{"formula": "tetragonal MoBO₄", "sg": "I4₁/amd, tetragonal", "xc": "r2SCAN+U", "average linear thermal expansion coefficient at 300 K from r2SCAN+U in the full quasi-harmonic approximation [10⁻⁶/K]": 3.1, "degree of cancellation of the positive thermal expansivity contribution by negative-γ phonon modes at T = 300 K (Hubbard-corrected r2SCAN) [%]": 11, "thermoelastic relaxation strength at 300 K (r2SCAN+U) [parts per thousand]": 2.21}